Relaxed structures from a DFT study of Si2Cl6 adsorbed on Si-terminated NbSi2(10-12) precovered with 3.3 N(CH3)2 per nm²

They can include metastable forms and reference structures, such as a clean host or a free molecule. Learned potentials proposed many of the starting structures, and made any amorphous part.

A slab (C10Cl6H30N5Nb27Si62), relaxed in rev-vdW-DF2 with the first 45 atoms held:
140
Lattice="14.3393 0 0 -4.658 10.7008 0 0 0 30" pbc="T T F"
Si 10.837 1.617 6
Si 6.56 2.243 6.037
Si -0.275 5.184 6
Si 9.787 5.81 6.037
Si 2.952 8.751 6
Si -1.325 9.377 6.037
Si 13.782 0.504 6.487
Si 2.67 4.071 6.487
Si 5.897 7.638 6.487
Nb 8.364 0.541 6.881
Si 4.105 1.081 6.863
Nb 11.592 4.108 6.881
Si 7.332 4.648 6.863
Nb 0.479 7.674 6.881
Si 10.559 8.215 6.863
Nb 0.284 2.986 7.313
Nb 3.511 6.553 7.313
Nb 6.738 10.12 7.313
Nb 1.702 0.082 7.744
Nb 4.929 3.648 7.744
Nb 8.156 7.215 7.744
Si 9.119 3.031 7.763
Si -1.993 6.598 7.763
Si 1.234 10.165 7.763
Si 12.238 1.901 8.138
Si 1.126 5.468 8.138
Si 4.353 9.035 8.138
Si 6.803 2.023 8.588
Si 2.526 2.649 8.626
Si 10.03 5.59 8.588
Si 5.753 6.216 8.626
Si -1.082 9.157 8.588
Si 8.981 9.783 8.626
Si 9.748 0.911 9.076
Si -1.364 4.478 9.076
Si 1.863 8.045 9.076
Nb 4.331 0.947 9.47
Si 0.071 1.487 9.451
Nb 7.558 4.514 9.47
Si 3.298 5.054 9.451
Nb 10.785 8.081 9.47
Si 6.525 8.621 9.451
Nb 10.589 3.393 9.901
Nb -0.523 6.96 9.901
Nb 2.704 10.526 9.901
Nb 12.012 0.499 10.313
Si 5.093 3.435 10.328
Nb 0.89 4.069 10.285
Si 8.32 6.993 10.334
Nb 4.125 7.635 10.305
Si -2.774 10.574 10.319
Si 8.215 2.308 10.704
Si 11.433 5.875 10.712
Si 0.333 9.413 10.732
Si 12.841 3.115 11.144
Si 2.683 2.417 11.193
Si 1.716 6.667 11.2
Si 9.143 9.521 11.212
Si 4.946 10.197 11.18
Si 5.919 5.98 11.266
Si 5.792 1.318 11.68
Si 8.917 4.899 11.746
Si -2.147 8.474 11.721
Nb 0.298 1.401 11.986
Nb 3.502 4.972 11.995
Nb 6.721 8.505 12.02
Si 10.517 1.806 12.145
Si -0.595 5.383 12.177
Si 2.565 9.015 12.192
Nb 6.618 3.764 12.434
Nb 3.345 0.249 12.467
Nb 9.768 7.329 12.475
Si 12.284 0.109 12.944
Nb 8.012 0.811 12.887
Si 1.167 3.796 12.873
Nb 11.179 4.385 12.864
Si 4.329 7.469 12.919
Nb 0.106 7.959 12.917
Si 4.227 2.751 13.011
Si -3.663 9.876 13.072
Si 7.375 6.294 13.192
Si 8.979 3.114 13.446
Si -2.205 6.709 13.372
Si 12.773 2.384 13.459
Si 0.977 10.358 13.483
Si 1.817 6.05 13.824
Si 5.149 9.839 13.859
N 6.869 5.144 14.542
H 4.76 5.489 14.597
N 6.643 0.337 14.832
N 12.236 3.426 14.831
H 5.902 2.32 14.94
H -0.454 4.77 14.942
Cl 2.87 0.633 15.092
H 2.122 3.424 15.181
H 8.913 4.977 15.163
Cl 9.431 7.781 15.197
H 10.697 2.039 15.256
C 5.585 5.222 15.264
H 6.525 7.76 15.298
H 2.721 9.104 15.261
Si -3.586 9.648 15.377
N 2.169 5.528 15.481
C 6.207 1.509 15.612
C -1.163 4.259 15.603
C 7.899 4.927 15.584
N 5.541 9.592 15.553
H 5.367 4.237 15.708
C 11.335 2.755 15.785
Cl -0.35 7.887 15.762
C 2.315 9.97 15.797
C 2.31 4.167 15.968
H 7.756 3.94 16.055
H 5.641 5.955 16.084
C 6.275 8.469 16.095
H 9.43 0.747 16.202
H 7.055 1.862 16.223
H -1.734 5.012 16.168
H 2.391 7.505 16.174
H 5.366 1.25 16.28
H 10.697 3.504 16.286
H -0.599 3.631 16.315
H 3.325 3.985 16.37
H 7.816 5.705 16.364
H 1.417 9.679 16.364
C 2.462 6.479 16.541
H 3.06 10.333 16.51
H 11.926 2.222 16.55
H 7.22 8.8 16.562
C 5.353 10.596 16.583
Cl 14.208 0.103 16.665
H 1.596 3.97 16.79
Si -2.016 8.657 16.837
H 10.988 0.261 16.948
H 3.488 6.325 16.932
H 5.675 7.954 16.873
H 1.763 6.364 17.391
H 4.825 10.169 17.459
Cl -2.737 7.034 17.909
Cl -1.193 9.919 18.251

A slab (C10Cl6H30N5Nb27Si62), relaxed in rev-vdW-DF2 with the first 45 atoms held:
140
Lattice="14.3393 0 0 -4.658 10.7008 0 0 0 30" pbc="T T F"
Si 10.837 1.617 6
Si 6.56 2.243 6.037
Si -0.275 5.184 6
Si 9.787 5.81 6.037
Si 2.952 8.751 6
Si -1.325 9.377 6.037
Si 13.782 0.504 6.487
Si 2.67 4.071 6.487
Si 5.897 7.638 6.487
Nb 8.364 0.541 6.881
Si 4.105 1.081 6.863
Nb 11.592 4.108 6.881
Si 7.332 4.648 6.863
Nb 0.479 7.674 6.881
Si 10.559 8.215 6.863
Nb 0.284 2.986 7.313
Nb 3.511 6.553 7.313
Nb 6.738 10.12 7.313
Nb 1.702 0.082 7.744
Nb 4.929 3.648 7.744
Nb 8.156 7.215 7.744
Si 9.119 3.031 7.763
Si -1.993 6.598 7.763
Si 1.234 10.165 7.763
Si 12.238 1.901 8.138
Si 1.126 5.468 8.138
Si 4.353 9.035 8.138
Si 6.803 2.023 8.588
Si 2.526 2.649 8.626
Si 10.03 5.59 8.588
Si 5.753 6.216 8.626
Si -1.082 9.157 8.588
Si 8.981 9.783 8.626
Si 9.748 0.911 9.076
Si -1.364 4.478 9.076
Si 1.863 8.045 9.076
Nb 4.331 0.947 9.47
Si 0.071 1.487 9.451
Nb 7.558 4.514 9.47
Si 3.298 5.054 9.451
Nb 10.785 8.081 9.47
Si 6.525 8.621 9.451
Nb 10.589 3.393 9.901
Nb -0.523 6.96 9.901
Nb 2.704 10.526 9.901
Nb 12.015 0.503 10.321
Si 5.104 3.447 10.331
Nb 0.888 4.073 10.284
Si 8.311 6.998 10.309
Nb 4.127 7.635 10.308
Si -2.78 10.574 10.321
Si 8.218 2.313 10.7
Si 11.448 5.866 10.699
Si 0.337 9.411 10.724
Si 2.655 2.408 11.198
Si 12.843 3.126 11.16
Si 1.703 6.662 11.202
Si 9.169 9.554 11.228
Si 4.961 10.195 11.172
Si 5.929 5.99 11.287
Si 5.809 1.308 11.685
Si 8.919 4.906 11.726
Si -2.143 8.472 11.716
Nb 0.292 1.409 12.005
Nb 3.493 4.987 12.002
Nb 6.753 8.505 12.015
Si 10.533 1.817 12.148
Si -0.64 5.429 12.2
Si 2.567 9.013 12.173
Nb 3.354 0.238 12.443
Nb 6.636 3.773 12.434
Nb 9.803 7.329 12.375
Nb 8.026 0.807 12.865
Si 4.248 2.765 12.948
Si 1.142 3.835 12.87
Nb 11.176 4.427 12.87
Si 4.337 7.447 12.916
Nb 0.104 7.985 12.924
Si 12.274 0.143 12.95
Si 7.414 6.318 13.208
Si -3.685 9.858 13.151
Si 8.986 3.11 13.421
Si 12.767 2.425 13.495
Si -2.259 6.791 13.457
Si 1.013 10.351 13.493
Si 5.074 9.694 13.804
Si 1.827 6.107 13.852
N 6.944 5.137 14.541
H 4.832 5.436 14.65
N 6.698 0.344 14.823
Cl 3.025 0.812 14.943
H 5.89 2.3 14.9
N 12.228 3.499 14.855
H -0.398 4.77 14.929
H 2.513 3.519 15.101
H 9.007 5.12 15.122
C 5.671 5.137 15.287
H 2.768 9.116 15.296
H 10.568 2.264 15.363
N 2.137 5.566 15.508
N 5.568 9.381 15.47
Si -3.937 9.728 15.482
H 11.513 0.329 15.608
C 6.269 1.532 15.584
C -1.144 4.331 15.601
C 8.01 4.967 15.558
H 5.472 4.122 15.665
H 4.616 7.527 15.675
Cl -0.381 8.319 15.709
C 11.278 2.946 15.844
C 2.52 10.057 15.803
C 2.416 4.209 15.947
Cl 8.928 8.273 15.928
H 7.963 3.956 15.998
H 7.143 1.941 16.119
H -1.689 5.142 16.11
H 5.738 5.806 16.158
H 5.482 1.27 16.312
H 10.719 3.778 16.305
H 1.995 7.503 16.337
C 5.139 8.273 16.286
H 3.42 10.448 16.299
C 6.212 10.414 16.251
H -0.626 3.719 16.359
H 7.875 5.708 16.366
H 3.353 4.17 16.534
Cl 0.02 0.696 16.569
H 11.824 2.409 16.64
H 1.608 3.826 16.6
H 1.744 9.867 16.566
C 2.083 6.461 16.654
H 10.149 0.382 16.769
H 6.007 7.799 16.785
Si -2.116 8.927 16.783
H 6.858 9.956 17.018
H 4.441 8.594 17.088
H 1.227 6.225 17.316
H 3.005 6.359 17.259
Cl -2.609 7.214 17.857
Cl -1.383 10.248 18.193

A slab (C10Cl6H30N5Nb27Si62), relaxed in rev-vdW-DF2 with the first 45 atoms held:
140
Lattice="14.3393 0 0 -4.658 10.7008 0 0 0 30" pbc="T T F"
Si 10.837 1.617 6
Si 6.56 2.243 6.037
Si -0.275 5.184 6
Si 9.787 5.81 6.037
Si 2.952 8.751 6
Si -1.325 9.377 6.037
Si 13.782 0.504 6.487
Si 2.67 4.071 6.487
Si 5.897 7.638 6.487
Nb 8.364 0.541 6.881
Si 4.105 1.081 6.863
Nb 11.592 4.108 6.881
Si 7.332 4.648 6.863
Nb 0.479 7.674 6.881
Si 10.559 8.215 6.863
Nb 0.284 2.986 7.313
Nb 3.511 6.553 7.313
Nb 6.738 10.12 7.313
Nb 1.702 0.082 7.744
Nb 4.929 3.648 7.744
Nb 8.156 7.215 7.744
Si 9.119 3.031 7.763
Si -1.993 6.598 7.763
Si 1.234 10.165 7.763
Si 12.238 1.901 8.138
Si 1.126 5.468 8.138
Si 4.353 9.035 8.138
Si 6.803 2.023 8.588
Si 2.526 2.649 8.626
Si 10.03 5.59 8.588
Si 5.753 6.216 8.626
Si -1.082 9.157 8.588
Si 8.981 9.783 8.626
Si 9.748 0.911 9.076
Si -1.364 4.478 9.076
Si 1.863 8.045 9.076
Nb 4.331 0.947 9.47
Si 0.071 1.487 9.451
Nb 7.558 4.514 9.47
Si 3.298 5.054 9.451
Nb 10.785 8.081 9.47
Si 6.525 8.621 9.451
Nb 10.589 3.393 9.901
Nb -0.523 6.96 9.901
Nb 2.704 10.526 9.901
Nb 12.012 0.499 10.314
Si 5.094 3.434 10.328
Nb 0.89 4.069 10.284
Si 8.321 6.993 10.334
Nb 4.125 7.635 10.306
Si -2.774 10.573 10.319
Si 8.215 2.308 10.704
Si 11.434 5.875 10.711
Si 0.333 9.413 10.733
Si 12.842 3.115 11.144
Si 2.683 2.417 11.193
Si 1.716 6.667 11.2
Si 9.144 9.52 11.212
Si 4.947 10.197 11.181
Si 5.919 5.979 11.266
Si 5.793 1.318 11.681
Si 8.917 4.9 11.746
Si -2.146 8.473 11.722
Nb 0.298 1.401 11.987
Nb 3.502 4.972 11.994
Nb 6.722 8.504 12.02
Si 10.518 1.806 12.145
Si -0.596 5.384 12.176
Si 2.565 9.016 12.192
Nb 6.619 3.763 12.433
Nb 3.345 0.249 12.468
Nb 9.768 7.329 12.476
Si 12.285 0.107 12.944
Nb 8.014 0.81 12.888
Si 1.167 3.796 12.871
Nb 11.18 4.387 12.864
Si 4.329 7.469 12.919
Nb 0.107 7.959 12.918
Si 4.227 2.75 13.011
Si -3.663 9.875 13.071
Si 7.375 6.293 13.192
Si 8.98 3.114 13.446
Si -2.205 6.712 13.376
Si 12.772 2.384 13.458
Si 0.978 10.357 13.486
Si 1.817 6.049 13.823
Si 5.149 9.835 13.86
N 6.869 5.14 14.541
H 4.76 5.482 14.596
N 6.644 0.337 14.833
N 12.241 3.433 14.828
H 5.902 2.32 14.936
H -0.449 4.779 14.934
Cl 2.868 0.634 15.092
H 2.081 3.425 15.191
H 8.914 4.979 15.161
Cl 9.424 7.785 15.194
H 10.701 2.051 15.263
C 5.585 5.214 15.263
H 6.51 7.746 15.306
H 2.729 9.109 15.265
Si -3.582 9.646 15.377
N 2.17 5.528 15.479
C 6.205 1.51 15.611
C -1.154 4.265 15.597
C 7.901 4.924 15.583
N 5.543 9.588 15.555
H 5.368 4.227 15.703
C 11.342 2.767 15.788
Cl -0.337 7.89 15.766
C 2.324 9.975 15.8
C 2.3 4.168 15.97
H 7.76 3.937 16.052
H 5.64 5.943 16.086
C 6.261 8.457 16.101
H 9.447 0.75 16.199
H 7.051 1.864 16.224
H -1.723 5.016 16.167
H 2.429 7.505 16.16
H 5.361 1.251 16.275
H 10.708 3.519 16.288
H -0.586 3.635 16.304
H 3.321 3.969 16.35
H 7.815 5.701 16.364
H 1.429 9.683 16.372
C 2.475 6.48 16.535
H 3.071 10.342 16.508
H 11.934 2.234 16.552
H 7.205 8.777 16.578
C 5.366 10.597 16.581
Cl 14.211 0.102 16.665
H 1.601 3.988 16.809
Si -2.011 8.653 16.833
H 11.005 0.258 16.94
H 3.494 6.307 16.935
H 5.648 7.946 16.872
H 1.767 6.387 17.381
H 4.84 10.177 17.46
Cl -2.733 7.028 17.903
Cl -1.196 9.916 18.253

A slab (C10Cl6H30N5Nb27Si62), relaxed in rev-vdW-DF2 with the first 45 atoms held:
140
Lattice="14.3393 0 0 -4.658 10.7008 0 0 0 30" pbc="T T F"
Si 10.837 1.617 6
Si 6.56 2.243 6.037
Si -0.275 5.184 6
Si 9.787 5.81 6.037
Si 2.952 8.751 6
Si -1.325 9.377 6.037
Si 13.782 0.504 6.487
Si 2.67 4.071 6.487
Si 5.897 7.638 6.487
Nb 8.364 0.541 6.881
Si 4.105 1.081 6.863
Nb 11.592 4.108 6.881
Si 7.332 4.648 6.863
Nb 0.479 7.674 6.881
Si 10.559 8.215 6.863
Nb 0.284 2.986 7.313
Nb 3.511 6.553 7.313
Nb 6.738 10.12 7.313
Nb 1.702 0.082 7.744
Nb 4.929 3.648 7.744
Nb 8.156 7.215 7.744
Si 9.119 3.031 7.763
Si -1.993 6.598 7.763
Si 1.234 10.165 7.763
Si 12.238 1.901 8.138
Si 1.126 5.468 8.138
Si 4.353 9.035 8.138
Si 6.803 2.023 8.588
Si 2.526 2.649 8.626
Si 10.03 5.59 8.588
Si 5.753 6.216 8.626
Si -1.082 9.157 8.588
Si 8.981 9.783 8.626
Si 9.748 0.911 9.076
Si -1.364 4.478 9.076
Si 1.863 8.045 9.076
Nb 4.331 0.947 9.47
Si 0.071 1.487 9.451
Nb 7.558 4.514 9.47
Si 3.298 5.054 9.451
Nb 10.785 8.081 9.47
Si 6.525 8.621 9.451
Nb 10.589 3.393 9.901
Nb -0.523 6.96 9.901
Nb 2.704 10.526 9.901
Nb 12.003 0.489 10.287
Si 5.104 3.432 10.318
Nb 0.899 4.05 10.287
Si 8.328 6.994 10.341
Nb 4.113 7.629 10.315
Si -2.799 10.552 10.337
Si 8.216 2.3 10.71
Si 11.432 5.868 10.714
Si 0.314 9.447 10.716
Si 1.717 6.614 11.145
Si 4.965 10.252 11.149
Si 12.837 3.058 11.165
Si 5.959 5.974 11.169
Si 9.169 9.542 11.229
Si 2.694 2.414 11.296
Si 5.682 1.34 11.749
Si 8.929 4.917 11.732
Si -2.175 8.451 11.741
Nb 0.272 1.381 12.026
Nb 3.525 4.943 12.021
Nb 6.75 8.498 11.999
Si 2.616 8.956 12.136
Si 10.472 1.843 12.191
Si -0.693 5.464 12.164
Nb 6.587 3.78 12.424
Nb 3.358 0.203 12.452
Nb 9.775 7.354 12.534
Nb 11.211 4.386 12.799
Si 12.277 0.223 12.876
Nb 7.94 0.837 12.877
Si 1.041 3.83 12.893
Si 4.473 7.196 12.949
Nb 0.086 7.952 12.913
Si 4.213 2.755 13.196
Si -3.742 9.823 13.184
Si 7.441 6.256 13.287
Si 4.807 9.467 13.428
Si 1.061 10.275 13.447
Si 8.919 3.205 13.521
Si 1.789 6.163 13.53
Si -2.288 6.723 13.595
Si 12.837 2.572 13.782
N 3.68 1.688 14.585
H 1.571 1.969 14.641
N 8.592 6.846 14.639
H 7.6 8.73 14.735
N -1.143 7.411 14.866
N 4.285 10.43 14.863
H 10.616 1.035 15
H 9.605 5.042 15.14
H -1.977 9.359 15.063
H 5.735 1.514 15.166
H -0.411 5.441 15.227
H 2.74 9.005 15.242
C 2.428 1.934 15.321
H 14.05 0.437 15.381
C 8.107 8.016 15.398
N 12.951 2.229 15.504
C 4.732 1.536 15.615
C 9.203 5.942 15.624
C 9.9 0.522 15.653
C -1.572 8.556 15.692
C -0.626 6.367 15.779
C 3.395 9.696 15.791
H 2.476 2.884 15.888
H 11.83 3.95 15.95
H 8.967 8.532 15.861
H 2.271 1.108 16.036
C 13.562 1.075 16.133
Cl 5.09 5.568 16.14
H 10.034 6.46 16.138
H 4.575 0.605 16.186
H 9.35 1.279 16.238
H 7.406 7.7 16.196
H -0.699 8.949 16.242
H 4.692 2.39 16.316
H 0.302 6.722 16.26
H 2.768 10.413 16.348
H 8.459 5.635 16.382
H -2.345 8.246 16.423
H 5.797 10.571 16.355
C 12.315 3.109 16.469
H 3.998 9.115 16.513
H -1.376 6.145 16.562
H 12.806 0.464 16.666
H -0.018 1.383 16.878
H 11.54 2.572 17.053
H -1.286 3.514 17.191
Cl 7.402 2.91 17.884
Si 4.842 5.417 18.163
Cl 3.188 4.267 18.563
Cl 4.577 7.278 18.991
Si 6.731 4.402 19.123
Cl 8.217 5.794 19.367
Cl 6.247 3.61 20.95

A slab (C10Cl6H30N5Nb27Si62), relaxed in rev-vdW-DF2 with the first 45 atoms held:
140
Lattice="14.3393 0 0 -4.658 10.7008 0 0 0 30" pbc="T T F"
Si 10.837 1.617 6
Si 6.56 2.243 6.037
Si -0.275 5.184 6
Si 9.787 5.81 6.037
Si 2.952 8.751 6
Si -1.325 9.377 6.037
Si 13.782 0.504 6.487
Si 2.67 4.071 6.487
Si 5.897 7.638 6.487
Nb 8.364 0.541 6.881
Si 4.105 1.081 6.863
Nb 11.592 4.108 6.881
Si 7.332 4.648 6.863
Nb 0.479 7.674 6.881
Si 10.559 8.215 6.863
Nb 0.284 2.986 7.313
Nb 3.511 6.553 7.313
Nb 6.738 10.12 7.313
Nb 1.702 0.082 7.744
Nb 4.929 3.648 7.744
Nb 8.156 7.215 7.744
Si 9.119 3.031 7.763
Si -1.993 6.598 7.763
Si 1.234 10.165 7.763
Si 12.238 1.901 8.138
Si 1.126 5.468 8.138
Si 4.353 9.035 8.138
Si 6.803 2.023 8.588
Si 2.526 2.649 8.626
Si 10.03 5.59 8.588
Si 5.754 6.216 8.626
Si -1.082 9.157 8.588
Si 8.981 9.783 8.626
Si 9.748 0.911 9.076
Si -1.364 4.478 9.076
Si 1.863 8.045 9.076
Nb 4.331 0.947 9.47
Si 0.071 1.487 9.451
Nb 7.558 4.514 9.47
Si 3.298 5.054 9.451
Nb 10.785 8.081 9.47
Si 6.526 8.621 9.451
Nb 10.59 3.393 9.901
Nb -0.523 6.96 9.901
Nb 2.704 10.526 9.901
Nb 12.005 0.506 10.303
Si 5.08 3.42 10.297
Nb 0.889 4.064 10.309
Si 8.322 7.011 10.311
Nb 4.117 7.631 10.299
Si -2.8 10.556 10.306
Si 8.228 2.286 10.714
Si 11.445 5.852 10.73
Si 0.332 9.424 10.714
Si 1.721 6.616 11.145
Si 4.937 10.182 11.136
Si 2.711 2.444 11.225
Si 12.834 3.064 11.203
Si 9.177 9.579 11.213
Si 5.933 6.035 11.292
Si 5.714 1.324 11.717
Si -2.168 8.463 11.724
Si 8.979 4.889 11.753
Nb 0.317 1.377 12.012
Nb 3.553 4.948 12.016
Nb 6.782 8.542 11.985
Si 10.403 1.888 12.188
Si -0.698 5.456 12.205
Si 2.533 9.025 12.19
Nb 3.329 0.229 12.385
Nb 6.557 3.774 12.352
Nb 9.804 7.363 12.381
Si 12.239 0.321 12.9
Nb 7.95 0.833 12.888
Si 1.117 3.814 12.945
Nb 11.221 4.355 12.913
Si 4.37 7.432 12.926
Nb 0.075 7.975 12.888
Si 4.154 2.672 13.155
Si -3.756 9.784 13.161
Si 7.381 6.312 13.277
Si 1.819 6.2 13.524
Si 5.135 9.862 13.522
Si 8.796 3.229 13.579
Si -2.292 6.771 13.6
Si 0.926 10.339 13.574
Si 12.981 2.55 13.831
N 6.697 0.317 14.871
N 9.924 3.811 14.907
N -1.189 7.571 14.853
N 6.931 6.358 14.973
H -2.081 9.502 15.027
H 5.769 2.208 15.129
H 6.19 4.392 15.079
H 10.46 1.762 15.206
H 9.392 5.851 15.189
H 2.818 9.054 15.168
H 13.73 0.093 15.29
H -0.321 5.676 15.26
H 7.728 8.284 15.263
N 13.393 2.164 15.499
C 6.133 5.345 15.631
C 6.233 1.418 15.732
H 5.062 5.631 15.681
C -1.657 8.714 15.661
C 10.223 2.659 15.792
C 9.656 4.97 15.779
C -0.607 6.591 15.792
C 7.069 7.562 15.769
C 2.569 9.951 15.751
H 6.088 8.057 15.939
C -0.39 0.916 15.986
H 0.711 0.967 16.113
H -1.419 4.098 16.149
H -0.799 9.14 16.21
H 7.089 1.848 16.279
H 0.291 7.022 16.264
H 3.48 10.311 16.26
H 9.347 2.442 16.435
H 11.076 2.897 16.439
Cl 3.072 3.202 16.377
H 10.57 5.195 16.357
H -2.425 8.39 16.39
H 5.491 1.052 16.466
C -0.807 3.241 16.458
H 8.839 4.748 16.491
H 1.816 9.68 16.515
H 0.243 3.587 16.552
H -1.339 6.339 16.584
H 6.492 5.171 16.664
H 7.5 7.321 16.761
H 13.505 0.663 16.968
H -1.139 2.916 17.464
Cl 3.116 6.955 17.607
Si 3.288 3.463 18.393
Cl 5.277 3.313 18.886
Si 2.516 5.589 19.015
Cl 0.467 5.577 19.121
Cl 2.233 2.024 19.405
Cl 3.276 6.114 20.844

A slab (C10Cl6H30N5Nb27Si62), relaxed in rev-vdW-DF2 with the first 45 atoms held:
140
Lattice="14.3393 0 0 -4.658 10.7008 0 0 0 30" pbc="T T F"
Si 10.837 1.617 6
Si 6.56 2.243 6.037
Si -0.275 5.184 6
Si 9.787 5.81 6.037
Si 2.952 8.751 6
Si -1.325 9.377 6.037
Si 13.782 0.504 6.487
Si 2.67 4.071 6.487
Si 5.897 7.638 6.487
Nb 8.364 0.541 6.881
Si 4.105 1.081 6.863
Nb 11.592 4.108 6.881
Si 7.332 4.648 6.863
Nb 0.479 7.674 6.881
Si 10.559 8.215 6.863
Nb 0.284 2.986 7.313
Nb 3.511 6.553 7.313
Nb 6.738 10.12 7.313
Nb 1.702 0.082 7.744
Nb 4.929 3.648 7.744
Nb 8.156 7.215 7.744
Si 9.119 3.031 7.763
Si -1.993 6.598 7.763
Si 1.234 10.165 7.763
Si 12.238 1.901 8.138
Si 1.126 5.468 8.138
Si 4.353 9.035 8.138
Si 6.803 2.023 8.588
Si 2.526 2.649 8.626
Si 10.03 5.59 8.588
Si 5.753 6.216 8.626
Si -1.082 9.157 8.588
Si 8.981 9.783 8.626
Si 9.748 0.911 9.076
Si -1.364 4.478 9.076
Si 1.863 8.045 9.076
Nb 4.331 0.947 9.47
Si 0.071 1.487 9.451
Nb 7.558 4.514 9.47
Si 3.298 5.054 9.451
Nb 10.785 8.081 9.47
Si 6.525 8.621 9.451
Nb 10.589 3.393 9.901
Nb -0.523 6.96 9.901
Nb 2.704 10.526 9.901
Nb 12.013 0.498 10.314
Si 5.085 3.429 10.339
Nb 0.892 4.065 10.294
Si 8.325 7 10.315
Nb 4.132 7.631 10.3
Si -2.8 10.555 10.311
Si 8.201 2.304 10.724
Si 11.453 5.866 10.711
Si 0.33 9.433 10.699
Si 12.858 3.118 11.148
Si 2.725 2.443 11.218
Si 1.728 6.65 11.177
Si 9.202 9.554 11.223
Si 4.94 10.189 11.186
Si 5.912 5.979 11.294
Si 5.741 1.34 11.73
Si 8.912 4.891 11.747
Si -2.179 8.475 11.704
Nb 0.322 1.37 12.031
Nb 3.497 4.96 12.034
Nb 6.752 8.52 12.026
Si 10.52 1.824 12.154
Si -0.659 5.439 12.216
Si 2.526 9.015 12.181
Nb 3.328 0.232 12.406
Nb 9.811 7.337 12.403
Nb 6.593 3.763 12.457
Nb 0.081 7.981 12.804
Si 12.308 0.155 12.923
Nb 8.014 0.79 12.918
Si 1.154 3.833 12.885
Nb 11.181 4.434 12.885
Si 4.337 7.495 12.906
Si 4.122 2.663 13.186
Si 7.428 6.314 13.172
Si -3.699 9.765 13.213
Si 12.786 2.432 13.455
Si 8.966 3.116 13.462
Si 0.91 10.341 13.533
Si -2.202 6.873 13.576
Si 1.758 6.186 13.793
Si 5.254 9.907 13.869
N 6.906 5.239 14.562
H 4.796 5.503 14.593
N 6.665 0.241 14.863
N 12.221 3.428 14.855
H 5.997 2.248 15.047
H -0.484 4.784 14.999
H 7.18 8.145 15.095
H 10.717 1.981 15.234
H 8.96 5.102 15.151
H 2.646 8.937 15.224
C 5.636 5.409 15.287
H 2.981 4.026 15.355
N 1.852 5.802 15.507
N 5.778 9.654 15.536
C -1.196 4.26 15.646
C 7.955 5.087 15.596
C 6.257 1.394 15.686
C 11.344 2.693 15.784
C 2.273 9.808 15.78
H 5.468 4.52 15.918
H 5.659 6.302 15.941
C 6.9 8.817 15.917
H 0.586 7.41 15.988
H 7.82 4.135 16.137
C 2.491 4.65 16.115
H -1.781 5.005 16.212
H 7.796 9.429 16.158
H 9.337 0.579 16.306
H 5.386 1.14 16.319
H 7.099 1.689 16.337
H 10.691 3.4 16.326
H 7.889 5.919 16.323
H 1.343 9.528 16.304
H -0.633 3.632 16.363
H 11.956 2.144 16.522
C 1.181 6.634 16.491
H 3.012 10.101 16.533
H 1.748 4.021 16.644
C 5.381 10.503 16.641
H 6.656 8.213 16.812
H 3.249 4.961 16.861
H 10.922 0.305 17.081
H 0.497 6.028 17.116
H 1.906 7.121 17.173
H 4.911 9.918 17.457
Cl 13.578 1.228 19.058
Cl 10.394 1.616 20.007
Cl 7.126 9.27 20.011
Si 12.122 0.563 20.339
Si 12.814 0.877 22.554
Cl -1.251 2.876 22.9
Cl -4.423 10.578 22.857
Cl 11.38 0.149 23.821
